Crystal, Case, Theory, Result
Si2Cl6 adsorbed on a freestanding MoS2 monolayer with one S vacancy per 16 top-layer S sites, "adsorbed without dissociation, 0.72/nm²", r2SCAN+rVV10, shortest nonbonded distance from adsorbate Cl to surface S 3.49 Å; largest change in Si-Si bond length on adsorption 0.015 Å; largest change in Si-Cl bond length on adsorption 0.004 Å
SiCl4 on an isolated monolayer of WS2, "adsorbed without dissociation, 0.72/nm²", r2SCAN+rVV10, shortest nonbonded distance from adsorbate Cl to surface S 3.67 Å; largest change in Si-Cl bond length on adsorption 0.002 Å